Calculated properties

| Crystal | Case | Theory | Remark | Vertical emission energy for radiative electron capture at charge state 0 [eV] | Vertical photoionization energy for electron emission from charge state -1 [eV] |
|---|---|---|---|---|---|
| m-hafnium oxide | substitutional Ag on the Hf site, N↑ − N↓ equivalent to 1 μB at q = 0 and 0 μB at q = -1 | HISS | one charge is never the lowest (negative U); such values missed their lab check | 3.37 | 6.36 |